Simulation summary

| compound | case | theory | remark | energy of the heaped or upright form less the flat-lying form [eV] |
|---|---|---|---|---|
| a 5-atom Pd cluster on bare WC(0001), ending in W | unreacted with the surface | RPBE | the same calculation in r2SCAN+rVV10 missed its lab check; a larger cell may hold a lower, longer shape | 1.71 |
| W_4/TiC(100) (clean surface) | not reacted with the substrate | PBEsol | the same calculation in r2SCAN+rVV10 missed its lab check | 3.14 |
| clean α-Al2O3(0001) surface with an adsorbed Ru_6 cluster | not reacted with the substrate | HSE06+D3(BJ)//r²SCAN+rVV10 | the same calculation in r2SCAN+rVV10 missed its lab check; the program warned about an electronic state; the flat form isn't level | 0.79 |
| a 2-atom Cu cluster on monolayer 1T-SnS2 | unreacted with the surface | r²SCAN+rVV10 | this method missed its lab check; a much lower form may have been missed; the flat form isn't level | 2.04 |
| a 2-atom Mo cluster on α-cristobalite SiO2(101) with 4.9 NH2 per nm² | unreacted with the surface | r²SCAN+rVV10 | this method missed its lab check; may include a change of the surface itself; the surface is metastable, as it has a lower form | -0.10 |
| Rh_4/ZrN(100) (clean surface) | not reacted with the substrate | r²SCAN+rVV10 | this method missed its lab check | -0.03 |
| supported Pd_6 cluster on Ru(0001) with a quarter-monolayer (2×2) adlayer of hcp-site O | not reacted with the substrate | PBEsol | the same calculation in r2SCAN+rVV10 missed its lab check; a larger cell may hold a lower, longer shape; rests on an intact structure that is metastable against reacting with the surface | 0.79 |
| 6-atom Sn cluster on H-passivated Si(111) with one H per surface Si atom | not reacted with the substrate | HSE06+D3(BJ)//r²SCAN+rVV10 | the same calculation in r2SCAN+rVV10 missed its lab check; the flat form isn't level | -1.24 |
| Rh_5/GaN(10-10) (clean surface) | not reacted with the substrate | r²SCAN+rVV10 | this method missed its lab check; a larger cell may hold a lower, longer shape | 0.21 |
| Ru2 cluster on Ir(111) | not reacted with the substrate | PBEsol | the same calculation in r2SCAN+rVV10 missed its lab check | 2.88 |
| Au2 cluster on Pt(111) | not reacted with the substrate | RPBE | the same calculation in r2SCAN+rVV10 missed its lab check | 0.91 |
| a 6-atom Co cluster on bare MgO(100) | unreacted with the surface | rev-vdW-DF2 | the same calculation in r2SCAN+rVV10 missed its lab check; the flat form isn't level | -1.26 |
| Ru3 cluster on W(110) | not reacted with the substrate | r²SCAN+rVV10 | this method missed its lab check | 3.74 |
| Re_5 cluster on monolayer WSe2 | not reacted with the substrate | r²SCAN+rVV10 | this method missed its lab check | -2.02 |
| a 6-atom Au cluster on Ta(110) | unreacted with the surface | r²SCAN+rVV10 | this method missed its lab check | 1.70 |
| Al5 cluster on Rh(111) | not reacted with the substrate | PBEsol | the same calculation in r2SCAN+rVV10 missed its lab check; a larger cell may hold a lower, longer shape | 2.06 |
| Cu_6/RuO2(110) (clean surface) | not reacted with the substrate | r²SCAN+rVV10 | this method missed its lab check; the slab's magnetism may be an artefact | 0.23 |
| adsorbed tungsten cluster of 5 atoms on the clean Ta-terminated θ-TaN(0001) surface | not reacted with the substrate | r²SCAN+rVV10 | this method missed its lab check; a larger cell may hold a lower, longer shape; the slab's magnetism may be an artefact | 1.31 |
| a 2-atom Au cluster on monolayer MoS2 | unreacted with the surface | rev-vdW-DF2 | the same calculation in r2SCAN+rVV10 missed its lab check | -0.42 |
| a 6-atom Cu cluster on Si0.5Ge0.5(100)-(2×1), with one H on each dimer atom | unreacted with the surface | r²SCAN+rVV10 | this method missed its lab check; a larger cell may hold a lower, longer shape; rests on an intact structure that is metastable against reacting with the surface; the flat form isn't level | -0.23 |
| cluster of 4 rhodium atoms on an octahedrally coordinated (1T) PtSe2 monolayer | not reacted with the substrate | HSE06+D3(BJ)//r²SCAN+rVV10 | the same calculation in r2SCAN+rVV10 missed its lab check; rests on an intact structure that is metastable against reacting with the surface; the program warned about an electronic state; the flat form isn't level | -0.44 |
| 4-atom aluminum nucleus on the clean monoclinic HfO2(-111) surface | not reacted with the substrate | PBEsol | the same calculation in r2SCAN+rVV10 missed its lab check | 0.29 |
| Ru 5-mer on monolayer hexagonal BN | not reacted with the substrate | rev-vdW-DF2 | the same calculation in r2SCAN+rVV10 missed its lab check | -2.21 |
| 5-atom Ru cluster on the β-Si3N4(10-10) surface terminated by 4.5 NH2 and 4.5 NH per nm² | not reacted with the substrate | rev-vdW-DF2 | the same calculation in r2SCAN+rVV10 missed its lab check; may include a change of the surface itself; an atom lies within the surface; a lower flat form between the capping groups may have been missed; rests on an intact structure that is metastable against reacting with the surface; the flat form isn't level | -3.90 |
| Zn_5 cluster on the clean Ti-terminated TiN(111) surface | not reacted with the substrate | PBEsol | the same calculation in r2SCAN+rVV10 missed its lab check; includes a change of the slab's own moment; a larger cell may hold a lower, longer shape; the slab's magnetism may be an artefact | 1.09 |
| a 3-atom In cluster on bare tetragonal W2N(001), of the β-Mo2N type | unreacted with the surface | RPBE | the same calculation in r2SCAN+rVV10 missed its lab check; the surface is metastable, as it has a lower form | 0.43 |
| Rh6 cluster on Cu(111) | not reacted with the substrate | r²SCAN+rVV10 | this method missed its lab check | 0.90 |
| a 3-atom Pt cluster on bare TaC(100) | unreacted with the surface | PBEsol | the same calculation in r2SCAN+rVV10 missed its lab check | 0.63 |
| Pt4 cluster on Mo(110) | not reacted with the substrate | PBEsol | the same calculation in r2SCAN+rVV10 missed its lab check | 2.19 |
| Ir_5/NiAl(110) (clean surface) | not reacted with the substrate | RPBE | the same calculation in r2SCAN+rVV10 missed its lab check; a larger cell may hold a lower, longer shape; rests on an intact structure that is metastable against reacting with the surface | 0.87 |
| Ru_3 cluster on monolayer MoSe2 | not reacted with the substrate | rev-vdW-DF2 | the same calculation in r2SCAN+rVV10 missed its lab check | 0.06 |
| cluster of 6 gold atoms on an octahedrally coordinated (1T) HfS2 monolayer | not reacted with the substrate | r²SCAN+rVV10 | this method missed its lab check; the flat form isn't level | -0.07 |